Calculated properties

transition-state theory on rev-vdW-DF2//r2SCAN+rVV10 (no better than guessing on published processes) gives the initial uptake of (1,3-cyclohexadiene)(methylcyclopentadienyl)iridium with no inhibitor on bare Cu(111) versus amorphous SiO2 with 4.1 OH per nm² (precursor at 10 Pa) (remark: this method missed its lab check on sticking probabilities; first steps on ideal surfaces, not a film's selectivity; one patch of a glass that a learned potential made; the limits are for a further step that takes 1 s or no time; the slab has a lower form; this approach missed its lab check on selectivity) a lower bound on the base-10 logarithm of the uptake rate on Cu(111) relative to SiO₂ at 150 °C of -3.1, a lower bound on the base-10 logarithm of the uptake rate on Cu(111) relative to SiO₂ at 250 °C of -3.1, a lower bound on the base-10 logarithm of the uptake rate on Cu(111) relative to SiO₂ at 350 °C of -2.4, an upper end of the range of log10(rate on Cu(111) / rate on SiO₂) for uptake at 150 °C of -0.4, an upper end of the range of log10(rate on Cu(111) / rate on SiO₂) for uptake at 250 °C of 1.6 and an upper end of the range of log10(rate on Cu(111) / rate on SiO₂) for uptake at 350 °C of 3.2.